Calculated properties

r2SCAN meta-GGA predicts that K2CaTiSe4 (#1) has a theoretical density of 3.673 g/cm3, a nearest-neighbor distance averaged over all atoms of 2.737 Å, an a-axis lattice constant of 8.219 Å, a unit-cell parameter b of 8.907 Å and a unit-cell edge length c of 10.73 Å.
r2SCAN meta-GGA gives LiCoC4O4 (#215) (under 6 GPa pressure) a theoretical minimum direct band gap of 4.552 eV.
r2SCAN meta-GGA gives MnIr4CuCd2 (P4/mmm) an atomic volume of 15 A^3/atom.
DFT-LDA predicts that Li3SbO4 (#139) (remark: doubtful: it includes the strain energy of another functional's geometry) has a formation energy of -2.1 eV atom⁻¹.
DFT (PBEsol) predicts that Rb5RhTeO2 (P4/mmm) has a magnetic moment of 0.2 Bohr magnetons per atom.
DFT (PBEsol) predicts that K2GeF6 (#164) has a lowest optical-branch frequency at the BZ center (negative for an imaginary mode) of 75.16 cm^-1, a one-third of the trace of the high-frequency dielectric tensor of 2.103, a mean long-wavelength refractive index of 1.450 and an optical anisotropy Δn (n_e − n_o) of -0.014. Experimentally, it has a refractive index of 1.381 (at 589 nm, least principal value).
HSE06 hybrid DFT predicts that CsK5As2 (#156) (at the lattice parameters of CsK5P2) has a theoretical minimum direct band gap of 0.884 eV.
DFT-LDA gives CoAg2Cu2 (#139) (under biaxial strain of +2% in the (001) plane) an average DOS within approximately ±0.2 eV of the Fermi level of 0.793 states/eV per atom, a spin polarization near the Fermi level of -63.34 %, a highest spin magnetic moment among all atomic sites of 1.286 Bohr magnetons, an orbital moment m_orb of the most strongly magnetic element of 0.103 Bohr magnetons, a strain energy of 1.988 meV per atom and an average of the two in-plane principal stresses (tension taken as positive) of 1.270 GPa.
PET-OMat-S (machine-learned potential) gives Ru6BSi2 (#189) a formation energy of -0.2 eV atom⁻¹.
HSE06 hybrid DFT gives InAl4As4Sb (I-4m2) a theoretical minimum direct band gap of 1.623 eV and a median of the energy distribution of optical transitions of 4.756 eV.
DFT (PBEsol) predicts that IrRu5 (#65) has a theoretical density of 14.32 g/cm3, a nearest-neighbor distance averaged over all atoms of 2.662 Å, an a-axis lattice constant of 3.779 Å, a unit-cell parameter b of 11.33 Å, a unit-cell edge length c of 3.777 Å and an average distance from the Ru site to its 12 nearest neighbors of 2.670 Å.
HSE06 hybrid DFT predicts that MoS3 (#63) has an average DOS within approximately ±0.2 eV of the Fermi level of 0.206 states/eV per atom.